We ran r²SCAN on Cs2Na2B10O17 (No. 15) and found that its formation energy is -2.57 eV per atom. When AsS2 (No. 5) is calculated with r²SCAN, the formation energy is -0.12 eV per atom. When La2ZnTiO6 (P21/c) (temperature: 300) is calculated with Boltzmann equation in the hybrid HSE06, the mean lattice thermal conductivity at 300 K by the Boltzmann equation in HSE06 is 3.12 W/(m K), the lattice thermal conductivity in its worst direction at 300 K by the Boltzmann equation in HSE06 is 2.64 W/(m K), the ratio of the best direction's lattice thermal conductivity to the worst's at 300 K by the Boltzmann equation in HSE06 is 1.34, the mean width of the phonons, as a share of their frequency, at 300 K by the Boltzmann equation in HSE06 is 3.88 % and the share of the lattice thermal conductivity that is tunnelling between modes at 300 K by the Boltzmann equation in HSE06 is 16.41 %. When the (311) surface of EuY2O4 (Fd-3m) is calculated with r²SCAN (remark: may be polar), the surface energy is 1.22 J/m².